Simulation summary

CdZnSi2SbP3 [P1], at p = 2 GPa | DFT-r2SCAN | computed smallest direct gap: 1.193 eV